Calculated properties

Crystal & Space group & Functional & Remark & Formation energy referenced to the P6/mmm phases of ScCo$_3$B$_2$ and ScNi$_3$B$_2$ [meV atom⁻¹] \\
\hline
B$_2$CoNi$_2$Sc & Cccm & HSE & doubtful: the cell and its end members may not have kept one structure & -15.18 \\
Sc2Co5NiB4 & Cmmm & GGA-PBEsol & doubtful: the cell and its end members may not have kept one structure & -9.162 \\